First-principles data

We ran r²SCAN+U on LiFe<sub>3</sub>O<sub>4</sub> in P-1, triclinic and found that its volume is 9.5 Å³/atom.
When Cd<sub>2</sub>AuPuO<sub>6</sub> in C2/m, monoclinic is calculated with r2SCAN, the effective density of valence states at 300 K is 7.1e+19 per cm³, the distance to the next valence band of its spin is 0.44 eV and the distance to the valence top of the other spin is 0.96 eV.